Task: estimate the DD-PBE0 on HSE06 geometries result for C-site Cl in 4H-SiC (space group P6₃mc) (4H polytype, charge 0, spin 1/2, on the hexagonal site of C, about Cs symmetry, nucleus: Cl with 3 Si at 2.20 to 2.51 Å, part of the defect, 2.51 Å from the atom with the most spin).
Answer: eQV_zz/h for ³⁵Cl 19.6 MHz and Voronoi spin population of the atom 0.017 electrons

Q: What does PBEsol on HSE06 geometries give for Cl on C's site in C (space group Fd-3m) (charge +2, spin 1/2, about C3v symmetry, nucleus: Cl with 4 C at 1.73 to 2.05 Å, part of the defect, 2.05 Å from the atom with the most spin)?
A: The eQV_zz/h for ³⁵Cl is 55.5 MHz and the Voronoi spin population of the atom is 0.196 electrons.